Relaxed structures from a DFT study of these cases:
- bulk polar (Pca21) HfO2; stress-free
- bulk hcp Ru; stress-free
- a shorted capacitor of polar (Pca21) HfO2 (111) between Ru(0001) electrodes; 6 cation planes thick, hcp Ru strained to fit the film, abrupt single-domain model

They can include metastable forms, forms that only their symmetry keeps from distorting, and reference structures, such as a clean host or a free molecule. Many lattices were held, and may come from another functional. Learned potentials proposed many of the starting structures, and made any amorphous part.

A periodic stack of film and electrode (24 Hf, 47 O and 42 Ru atoms), relaxed in r2SCAN+rVV10 with its third lattice vector free:
113
Lattice="-3.4706 6.1986 0 -7.2375 0 0 1.6211 -1.0959 30.7187" pbc="T T T"
Hf -8.481 3.291 0.002
O -6.677 4.234 0.121
O -3.333 2.033 0.574
O -4.608 5.643 0.735
O -8.604 5.757 0.665
O -7.022 1.856 0.944
O -8.85 3.415 2.063
O -4.729 3.48 2.074
O -3.097 0.147 2.164
Hf -3.249 2.119 2.687
Hf -8.402 5.385 2.812
O -5.245 1.174 2.926
Hf -6.861 2.303 2.862
Hf -4.962 5.329 2.936
O -6.732 4.234 3.419
O -1.273 1.266 3.538
O -3.022 5.082 3.622
O -3.739 2.544 4.603
O -7.895 5.837 4.879
O -6.542 2.27 5.041
O -5.101 5.414 5.056
O -8.702 3.353 5.569
Hf -6.768 4.26 5.673
Hf -3.25 4.313 5.702
Hf -1.16 1.278 5.778
Hf -4.884 1.322 5.906
O -6.717 0.097 6.289
O -4.919 3.447 6.647
O -2.943 1.008 6.715
O -7.321 4.697 7.537
O -7.821 1.822 7.74
O -2.786 4.313 7.859
O -5.088 1.303 8.019
Hf -6.777 0.132 8.55
O -4.939 5.475 8.506
Hf -3.273 0.196 8.675
Hf -4.633 3.382 8.736
Hf -8.381 3.434 8.867
O -2.923 2.193 9.256
O -8.466 5.523 9.605
O -6.428 3.173 9.662
O -0.124 0.646 10.42
O -4.001 3.979 10.645
O -2.808 0.177 10.809
O -8.547 3.424 10.996
O -4.94 1.372 11.433
Hf -3.005 2.232 11.462
Hf -6.751 2.29 11.593
Hf -8.087 5.463 11.696
Hf -4.599 5.532 11.821
O -6.342 4.284 12.236
O -1.26 1.428 12.537
O -2.657 5.384 12.623
O -3.679 2.898 13.212
O -3.929 -0.111 13.598
O -6.332 2.264 13.722
O -4.769 5.576 14.004
O -8.369 3.589 14.272
Hf -6.476 4.34 14.451
Hf -2.993 4.362 14.534
Hf -4.633 1.45 14.649
Hf -0.822 1.393 14.613
O -6.284 0.195 15.187
O -2.707 1.728 15.28
O -4.76 3.47 15.34
Ru -5.636 0.483 17.255
Ru -2.855 1.446 17.315
Ru -7.011 4.981 17.335
Ru -0.904 -0.324 17.385
Ru -7.56 2.379 17.359
Ru -4.957 3.275 17.365
Ru -2.295 4.11 17.408
Ru -4.48 1.721 19.345
Ru -2.451 -0.044 19.39
Ru -7.073 0.862 19.39
Ru -1.856 2.609 19.417
Ru -6.508 3.525 19.418
Ru -3.874 4.389 19.411
Ru -8.513 5.283 19.414
Ru -0.901 -0.323 21.5
Ru -5.525 0.571 21.498
Ru -2.94 1.439 21.487
Ru -7.553 2.333 21.509
Ru -4.945 3.205 21.508
Ru -2.339 4.1 21.517
Ru -6.97 4.997 21.514
Ru -2.431 -0.03 23.649
Ru -1.855 2.606 23.647
Ru -6.489 3.491 23.649
Ru -3.894 4.396 23.644
Ru -8.517 5.273 23.646
Ru 0.163 0.846 23.651
Ru -4.452 1.731 23.661
Ru -5.531 0.571 25.726
Ru -2.367 4.081 25.727
Ru -6.933 4.975 25.724
Ru -0.918 -0.343 25.792
Ru -2.903 1.445 25.78
Ru -7.554 2.325 25.778
Ru -4.946 3.214 25.775
Ru -5.055 -0.968 27.65
Ru 0.195 0.784 27.815
Ru -4.449 1.695 27.813
Ru -6.452 3.496 27.812
Ru -3.914 4.349 27.826
Ru -2.521 -0.086 27.907
Ru -1.817 2.707 27.868
O -3.779 0.704 29.607
O 0.246 0.352 29.844
O -1.383 3.13 30.015
Hf -5.142 -0.846 30.338
Hf -1.373 -0.991 30.613
Hf -3.143 2.343 30.693
